First-principles data

Crystal & Case & Theory & Remark & Result \\
\hline
zinc-blende ZnS(110), with one H2S for each top Zn, a third of them split into SH and H & reaction S-H* + Ti(NMe2)4 → S-Ti(NMe2)3* + HNMe2 (first ligand exchange), 1.22 nm² cell & r2SCAN+rVV10 & the reference surface relaxed to a lower form & ΔE$_{ZPE}$ of adsorption, prior to reaction -0.01 eV; ΔZPE of reaction (separated reactants → separated products) 0.12 eV \\
GaF$_{3}$(01$\bar{1}$2) with a single extra GaF$_{3}$ formula unit & ligand transfer F* + HCl → Cl* + HF, which hands Cl to the added Ga atom (originally bonded to 6 F), 2.01 nm² cell & r2SCAN+rVV10 & - & zero-point vibrational energy correction to the adsorption energy before reaction 0.05 eV \\